Calculated properties

clean Ir(111), Al atom (in C2H6Al; bonded to 2 C, and to 3 Ir of the surface) of the adsorbed product of the step AlHMe2 → AlMe2* + H*, adsorbed at an areal density of 0.98/nm²
functional: PBEsol ΔSCF on r²SCAN+rVV10 geometries
remark: not checked against measurements; the product may have lower forms
core-level Al 2p3/2 binding-energy shift (relative to Al bonded to H and 2 C in gaseous AlHMe2, after adding the adsorbate-free surface's work function): -1.55 eV

Ta<sub>4</sub>N<sub>3</sub> (space group I4/mmm), vanadium interstitial, vacancy-ordered rock-salt structure
functional: r2SCAN meta-GGA
remark: not checked against measurements; the ideal crystal is unstable in this method
V defect formation energy (reference: elemental bulk V): 6.24 eV

splitting of surface-bound SiHCl<sub>3</sub> into adsorbed SiHCl<sub>2</sub> and one chlorine adatom on the silicon-terminated (110) face of Mo<sub>3</sub>Si precovered with 5.9 iodine atoms per square nanometer, slab cell with a surface area of 1.35 nm²
functional: harmonic transition-state theory on r²SCAN+rVV10//rev-vdW-DF2
remark: the same calculation in rev-vdW-DF2 missed its lab check on clean surfaces' barriers; an adsorbed state may be short-lived; the layer rearranges into a higher form than its reference, and a lower one may exist; only an estimate, as no saddle converged
log10 k<sub>b</sub> (s⁻¹ per site, unit coverages) at 300 °C: 9.6

rutile titania, palladium substitutional on titanium (PdTi), spin-polarized, total moment 1 μB at charge state -1 and 2 μB at charge state -2
functional: r2SCAN meta-GGA
remark: a lower electronic state was found; depends on the cell's size; the host also self-traps holes; such barriers missed their lab check, and real ones can be far lower
Marcus barrier height for hole trapping at the defect with charge -2: 0.10 eV

BH<sub>3</sub>(ads) → BH<sub>2</sub>(ads) + H(ads) on the Rh(100) surface
functional: rev-vdW-DF2
remark: not checked against measurements
reaction energy at infinite separation of the adsorbed species: -0.45 eV

4H-silicon carbide, phosphorus–vacancy defect pair (PSi–VSi), one Si(h) and one Si(k) site, total magnetic moment 3 μB in charge state 0 and 2 μB in charge state -1, metastable configuration for charge -1
functional: DD-r²SCAN
remark: the spin is unsure; such values missed their lab check
PL FWHM (0 K, electron capture, initial charge 0): 0.32 eV
emission FWHM at 0 K for hole capture in charge state -1: 0.38 eV

rutile SnO2 (space group P42/mnm), Tc on Sn's site, net spin 1 μB at charge +2 and 2 μB at charge +1
functional: HSE06 + one-dimensional multiphonon theory
remark: other routes probably dominate; depends on where the coupling is taken; such values missed their lab check badly, and real capture can be far faster
electron capture cross section by direct multiphonon emission at 300 K for the defect in charge state +2: 7.4e-22 cm²
electron capture cross section by direct multiphonon emission at 150 K for the defect in charge state +2: 4.5e-22 cm²
electron capture cross section by direct multiphonon emission at 450 K for the defect in charge state +2: 2.1e-21 cm²
C<sub>n</sub> (300 K, direct multiphonon capture, defect charge q = +2 before capture): 1.8e-14 cm³/s
local Arrhenius activation energy of the electron-capture cross-section σ<sub>n</sub> at about 300 K, trap charge +2 before capture: 0.05 eV

surface decomposition of HCHO* to HCO* + H* on the Si termination of Mo<sub>5</sub>Si<sub>3</sub>(110)
functional: r²SCAN+rVV10//rev-vdW-DF2
remark: the same calculation in rev-vdW-DF2 missed its lab check
E<sub>TS</sub> − E<sub>IS</sub>, with the adsorbed reactant as initial state: 0.93 eV
E<sub>TS</sub> relative to the gas-phase reactant: -1.19 eV